low-density amorphous InGaZnO4 (5.24 g/cm³), H atom (neighbours Ga at 1.71 Å (which has 2 O), Ga at 1.77 Å (3 O); nearest O at 2.70 and 2.72 Å) at an O vacancy holding one H (charge 0; as H on metal; the missing O was bonded to 2 Ga and 1 Zn; nearest metals Ga at 1.7 Å, Ga at 1.8 Å, Zn at 3.1 Å, Zn at 3.4 Å and In at 3.8 Å) | LAK on r2SCAN geometries (remark: a learned potential made the glass; this form is never the stable one in HSE06) | s-channel spin population in the atom's projector augmented-wave sphere: 0.024 electrons